Computed values

MACE-MPA-0 (machine-learned potential) predicts that NaBTiO4 in I-4 has a shear modulus (Hill average) of 33.67 GPa, a Young's modulus (Hill average) of 83.89 GPa, an elastic constant C11 of 110.5 GPa, an elastic constant C12 of 18.62 GPa, an elastic constant C13 of 34.88 GPa and an elastic constant C33 of 97.64 GPa.

PET-MAD-S 1.6 (machine-learned potential) predicts that Ti₃MoAl₂ in P4/mmm has a shear modulus (Hill average) of 59.19 GPa, a Young's modulus (Hill average) of 152.6 GPa, an elastic constant C11 of 181.0 GPa, an elastic constant C12 of 99.00 GPa, an elastic constant C13 of 88.64 GPa and an elastic constant C33 of 169.6 GPa.

Stillinger-Weber (force field) predicts that HgZn₃Se₃Te in P3m1 has a shear modulus (Hill average) of 24.63 GPa, a Young's modulus (Hill average) of 65.78 GPa, an elastic constant C11 of 109.9 GPa, an elastic constant C12 of 54.32 GPa, an elastic constant C13 of 45.79 GPa and an elastic constant C33 of 92.77 GPa.

PET-MAD-S 1.6 (machine-learned potential) predicts that magnesium hexafluorogermanate (MgGeF₆) in Fm3̄m has a shear modulus (Hill average) of 47.07 GPa, a Young's modulus (Hill average) of 119.8 GPa, an elastic constant C11 of 213.1 GPa, an elastic constant C12 of 24.76 GPa, an elastic constant C44 of 28.41 GPa and a Poisson's ratio (Hill average) of 0.272.

PBEsol gives GaAl₂N₂P in Cm a shear modulus (Hill average) of 79.58 GPa, a Young's modulus (Hill average) of 201.3 GPa, a Poisson's ratio (Hill average) of 0.265, a Vickers hardness (empirical estimate) of 12.02 GPa, a longitudinal speed of sound in a polycrystal of 8.113 km/s and a transverse speed of sound in a polycrystal of 4.590 km/s.

PBEsol predicts that Ti₄RuPd in P4/mmm has a shear modulus (Hill average) of 81.48 GPa, a Young's modulus (Hill average) of 210.3 GPa, an elastic constant C11 of 291.5 GPa, an elastic constant C12 of 104.7 GPa, an elastic constant C13 of 123.8 GPa and an elastic constant C33 of 224.3 GPa.

HSE12s gives Rb4TlBr5 in I4 a shear modulus (Hill average) of 6.84 GPa, a Young's modulus (Hill average) of 17.59 GPa, an elastic constant C11 of 28.37 GPa, an elastic constant C12 of 8.15 GPa, an elastic constant C13 of 4.80 GPa and an elastic constant C33 of 31.36 GPa.

SevenNet-0 (machine-learned potential) gives MnPd5 in P-62m (remark: not the ground state) a shear modulus (Hill average) of 33.69 GPa, a Young's modulus (Hill average) of 93.72 GPa, an elastic constant C11 of 195.8 GPa, an elastic constant C12 of 133.7 GPa, an elastic constant C13 of 102.5 GPa and an elastic constant C33 of 222.0 GPa.

PET-OMat-S (machine-learned potential) gives LuInW2O8 in P-3m1 a shear modulus (Hill average) of 13.48 GPa, a Young's modulus (Hill average) of 35.14 GPa, an elastic constant C11 of 75.01 GPa, an elastic constant C12 of 36.45 GPa, an elastic constant C13 of 14.34 GPa and an elastic constant C33 of 29.21 GPa.

PET-OMAD-S (machine-learned potential) gives NaAlS₂ in I4̄2d a shear modulus (Hill average) of 13.91 GPa, a Young's modulus (Hill average) of 36.72 GPa, an elastic constant C11 of 77.91 GPa, an elastic constant C12 of 27.50 GPa, an elastic constant C13 of 29.54 GPa and an elastic constant C33 of 28.48 GPa.

MACE-MPA-0 (machine-learned potential) gives Hg₄Se₃Te in Cm a shear modulus (Hill average) of 12.84 GPa, a Young's modulus (Hill average) of 34.61 GPa, a Poisson's ratio (Hill average) of 0.348, a longitudinal speed of sound in a polycrystal of 2.721 km/s, a transverse speed of sound in a polycrystal of 1.314 km/s and an elastic Debye temperature of 137.7 K.

PBEsol gives Zn2Cd2Se3Te in Pm a shear modulus (Hill average) of 18.48 GPa, a Young's modulus (Hill average) of 49.55 GPa, a Poisson's ratio (Hill average) of 0.341, a longitudinal speed of sound in a polycrystal of 3.684 km/s, a transverse speed of sound in a polycrystal of 1.811 km/s and an elastic Debye temperature of 203.0 K.

SevenNet-l3i5 (machine-learned potential) predicts that CdBeZn2O4 in I-42m has a shear modulus (Hill average) of 46.94 GPa, a Young's modulus (Hill average) of 126.2 GPa, an elastic constant C11 of 199.3 GPa, an elastic constant C12 of 124.7 GPa, an elastic constant C13 of 119.2 GPa and an elastic constant C33 of 135.8 GPa.

PBEsol gives BNbO₄ in I4̄ a shear modulus (Hill average) of 34.88 GPa, a Young's modulus (Hill average) of 95.65 GPa, an elastic constant C11 of 175.8 GPa, an elastic constant C12 of 85.98 GPa and an elastic constant C13 of 108.3 GPa.

SevenNet-0+D3(BJ) (machine-learned potential) gives CdAsO₂Cl in P2₁/m a shear modulus (Hill average) of 17.03 GPa, a Young's modulus (Hill average) of 45.62 GPa, a Poisson's ratio (Hill average) of 0.340, a longitudinal speed of sound in a polycrystal of 3.758 km/s, a transverse speed of sound in a polycrystal of 1.852 km/s and an elastic Debye temperature of 240.6 K.

PET-OMat-S (machine-learned potential) gives ZrPtGe in P2₁/m a shear modulus (Hill average) of 34.36 GPa, a Young's modulus (Hill average) of 93.37 GPa, a Poisson's ratio (Hill average) of 0.358, a longitudinal speed of sound in a polycrystal of 3.756 km/s, a transverse speed of sound in a polycrystal of 1.764 km/s and an elastic Debye temperature of 225.6 K.

PET-OMAD-S (machine-learned potential) predicts that PdPt₂In₃ in P3̄m1 has a shear modulus (Hill average) of 26.48 GPa, a Young's modulus (Hill average) of 74.57 GPa, a highest zone-centre vibration of the computed cell of 156.8 cm⁻¹, an energy of mixing from PdIn and PtIn in the Pm-3m structure of -14.56 meV/atom, a Poisson's ratio (Hill average) of 0.408 and a longitudinal speed of sound in a polycrystal of 3.566 km/s.

SevenNet-0 (machine-learned potential) gives MoHfFeAl in P4mm a shear modulus (Hill average) of 47.37 GPa, a Young's modulus (Hill average) of 129.0 GPa, an elastic constant C11 of 212.0 GPa, an elastic constant C12 of 131.3 GPa, an elastic constant C13 of 136.1 GPa and an elastic constant C33 of 175.2 GPa.

PBEsol predicts that SrThI₆ in R3̄ has a shear modulus (Hill average) of 5.66 GPa, a Young's modulus (Hill average) of 14.55 GPa, an elastic constant C11 of 18.15 GPa, an elastic constant C12 of 6.84 GPa and an elastic constant C13 of 8.42 GPa.

MACE-MPA-0 (machine-learned potential) predicts that ScAgZnAl in F4̄3m has a shear modulus (Hill average) of 28.10 GPa, a Young's modulus (Hill average) of 75.88 GPa, an elastic constant C11 of 99.87 GPa, an elastic constant C12 of 76.75 GPa, an elastic constant C44 of 50.17 GPa and a Poisson's ratio (Hill average) of 0.350.

LDA gives Ba₄As₂BrI in R3̄m a shear modulus (Hill average) of 17.27 GPa, a Young's modulus (Hill average) of 44.15 GPa, an elastic constant C11 of 59.70 GPa, an elastic constant C12 of 19.34 GPa and an elastic constant C13 of 25.00 GPa.

PET-OMAD-S (machine-learned potential) gives ScSbO₄ in P2₁/c a shear modulus (Hill average) of 90.60 GPa, a Young's modulus (Hill average) of 232.3 GPa, a Poisson's ratio (Hill average) of 0.282, a longitudinal speed of sound in a polycrystal of 7.452 km/s, a transverse speed of sound in a polycrystal of 4.105 km/s and an elastic Debye temperature of 597.0 K.

PET-OMAD-S (machine-learned potential) gives Ti2TaAl3 in P-3m1 a shear modulus (Hill average) of 59.20 GPa, a Young's modulus (Hill average) of 152.6 GPa, an elastic constant C11 of 207.8 GPa, an elastic constant C12 of 114.0 GPa, an elastic constant C13 of 33.50 GPa and an elastic constant C33 of 305.3 GPa.

GFN1-xTB (tight binding) gives In₄GaP₄As in Imm2 a shear modulus (Hill average) of 24.71 GPa, a Young's modulus (Hill average) of 65.98 GPa, a Poisson's ratio (Hill average) of 0.335, a Vickers hardness (empirical estimate) of 3.731 GPa, a longitudinal speed of sound in a polycrystal of 4.609 km/s and a transverse speed of sound in a polycrystal of 2.294 km/s.